Calculated properties

Q: What does r²SCAN+DMFT at 600 K with a fixed double counting, paramagnetic give for Ho<sub>3</sub>Fe<sub>4</sub>Ge<sub>4</sub> (Immm, orthorhombic) (double counting: fixed, kelvin: 600) (remark: 4f levels left out; 4f moments left out)?
A: The gap in the paramagnetic DMFT spectral function is 0.0 eV and the largest long-time local moment (z component, paramagnetic DMFT) is 1.43 Bohr magnetons.

Q: What does PBEsol+DMFT at 600 K with a fixed double counting, paramagnetic give for MgFePt<sub>6</sub> (P4/mmm, tetragonal)?
A: The gap in the paramagnetic DMFT spectral function is 0.0 eV, the largest equal-time local moment along one axis in DMFT is 3.04 Bohr magnetons and the DMFT persistent local moment is 2.89 Bohr magnetons.

Q: What does r²SCAN+DMFT at 600 K with a fixed double counting, paramagnetic give for Fe<sub>7</sub>Ni<sub>5</sub> (Cmmm, orthorhombic)?
A: The gap in the paramagnetic DMFT spectral function is 0.0 eV, the largest equal-time local moment along one axis in DMFT is 2.49 Bohr magnetons and the largest long-time local moment (z component, paramagnetic DMFT) is 2.06 Bohr magnetons.

Q: What does PBEsol+DMFT at 600 K with a fixed double counting, paramagnetic give for Mn<sub>2</sub>FeB<sub>2</sub> (P4/mbm, tetragonal)?
A: The gap in the paramagnetic DMFT spectral function is 0.0 eV, the mass renormalisation factor within DMFT is 3.37, the γ per formula unit (DMFT) is 86.4 mJ/(mol K²), the largest equal-time local moment along one axis in DMFT is 2.32 Bohr magnetons and the largest long-time local moment (z component, paramagnetic DMFT) is 1.38 Bohr magnetons.

Q: What does r²SCAN+DMFT at 600 K with a fixed double counting, paramagnetic give for VFeCoGa (F-43m, cubic)?
A: The gap in the paramagnetic DMFT spectral function is 0.0 eV, the largest equal-time local moment along one axis in DMFT is 1.79 Bohr magnetons and the largest long-time local moment (z component, paramagnetic DMFT) is 0.62 Bohr magnetons.

Experiment gives Fe3Si (Fm-3m) a band gap of 0 eV (metallic, no gap).
Task: estimate the PBEsol+DMFT at 600 K with a fixed double counting, paramagnetic result for gupeiite (triiron silicide).
Answer: gap in the paramagnetic DMFT spectral function 0.0 eV, largest equal-time local moment along one axis in DMFT 2.62 Bohr magnetons and largest long-time local moment (z component, paramagnetic DMFT) 2.36 Bohr magnetons

Task: estimate the r²SCAN+DMFT at 600 K with a fixed double counting, paramagnetic result for Ti<sub>2</sub>NbAl<sub>5</sub> (I4/mmm, tetragonal).
Answer: gap in the paramagnetic DMFT spectral function 0.0 eV, mass renormalisation factor within DMFT 1.15 and DMFT instantaneous local magnetic moment 1.677 Bohr magnetons

Task: estimate the r²SCAN+DMFT at 600 K with a fixed double counting, paramagnetic result for Ni<sub>10</sub>ZnP<sub>3</sub> (P-3m1, trigonal).
Answer: gap in the paramagnetic DMFT spectral function 0.0 eV, mass renormalisation factor within DMFT 1.30, γ per formula unit (DMFT) 16.8 mJ/(mol K²), largest equal-time local moment along one axis in DMFT 0.97 Bohr magnetons and largest long-time local moment (z component, paramagnetic DMFT) 0.06 Bohr magnetons

Q: What does PBEsol+DMFT at 600 K with a fixed double counting, paramagnetic give for MgPd<sub>8</sub>Sn<sub>2</sub> (Immm, orthorhombic)?
A: The gap in the paramagnetic DMFT spectral function is 0.0 eV, the mass renormalisation factor within DMFT is 1.02, the γ per formula unit (DMFT) is 7.5 mJ/(mol K²), the largest equal-time local moment along one axis in DMFT is 0.63 Bohr magnetons and the largest long-time local moment (z component, paramagnetic DMFT) is 0.01 Bohr magnetons.

Q: What does r²SCAN+DMFT at 600 K with a fixed double counting, paramagnetic give for YNi<sub>4</sub>Ga<sub>6</sub> (P-6m2, hexagonal)?
A: The gap in the paramagnetic DMFT spectral function is 0.0 eV and the mass renormalisation factor within DMFT is 1.10.

Q: What does r²SCAN+DMFT at 600 K with a fixed double counting, paramagnetic give for Zr<sub>6</sub>FeGa<sub>2</sub> (P-62m, hexagonal)?
A: The gap in the paramagnetic DMFT spectral function is 0.0 eV and the mass renormalisation factor within DMFT is 1.03.

Task: estimate the PBEsol+DMFT at 600 K with a fixed double counting, paramagnetic result for HfFeAl (Amm2).
Answer: gap in the paramagnetic DMFT spectral function 0.0 eV, mass renormalisation factor within DMFT 2.35, γ per formula unit (DMFT) 32.3 mJ/(mol K²), largest equal-time local moment along one axis in DMFT 2.09 Bohr magnetons and largest long-time local moment (z component, paramagnetic DMFT) 1.18 Bohr magnetons

Q: What does PBEsol+DMFT at 600 K with a fixed double counting, paramagnetic give for Ti<sub>5</sub>CuSb<sub>2</sub> (I4/mcm, tetragonal)?
A: The gap in the paramagnetic DMFT spectral function is 0.0 eV, the mass renormalisation factor within DMFT is 1.30, the γ per formula unit (DMFT) is 26.4 mJ/(mol K²), the largest equal-time local moment along one axis in DMFT is 1.71 Bohr magnetons and the largest long-time local moment (z component, paramagnetic DMFT) is 0.32 Bohr magnetons.

Q: What does r²SCAN+DMFT at 600 K with a fixed double counting, paramagnetic give for Ca2NiSi (R3m)?
A: The gap in the paramagnetic DMFT spectral function is 0.0 eV, the mass renormalisation factor within DMFT is 1.06, the DMFT instantaneous local magnetic moment is 0.908 Bohr magnetons and the DMFT persistent local moment is 0.03 Bohr magnetons.

Task: estimate the PBEsol+DMFT at 600 K with a fixed double counting, paramagnetic result for Ta<sub>3</sub>Fe<sub>8</sub>Ga (P3m1, trigonal).
Answer: gap in the paramagnetic DMFT spectral function 0.0 eV, mass renormalisation factor within DMFT 2.00, γ per formula unit (DMFT) 96.8 mJ/(mol K²), largest equal-time local moment along one axis in DMFT 1.99 Bohr magnetons and largest long-time local moment (z component, paramagnetic DMFT) 0.90 Bohr magnetons

Q: What does PBEsol+DMFT at 600 K with a fixed double counting, paramagnetic give for Ti<sub>10</sub>Al<sub>3</sub>Sb<sub>3</sub> (Fmm2, orthorhombic) (double counting: fixed, bands: pbesol, kelvin: 600)?
A: The gap in the paramagnetic DMFT spectral function is 0.0 eV, the mass renormalisation factor within DMFT is 1.25, the γ per formula unit (DMFT) is 33.6 mJ/(mol K²), the largest long-time local moment (z component, paramagnetic DMFT) is 0.23 Bohr magnetons and the largest equal-time local moment along one axis in DMFT is 1.68 Bohr magnetons.